Computed values

With r2SCAN+rVV10, we obtain for ZrO2 (polar orthorhombic Pca2₁) doped with Mg on 3.12% of the cation sublattice and charge-balanced by vacancies on 1.56% of O sites ((001) film, biaxial strain ε = +1%, one quasi-random cation arrangement in a Zr31MgO63 cell) (remark: not checked against measurements) a mean static dielectric constant at fixed strain of 25.9, a film k value (static, out-of-plane, fixed strain) of 28.1, an orientationally averaged ε_∞ of 4.97, a long-axis (a) static dielectric constant, strain-clamped of 21.6, an ε_b at fixed strain (static) of 28.0 and a static dielectric tensor component ε_33 at fixed strain, with 3 along the polar axis c of 28.1.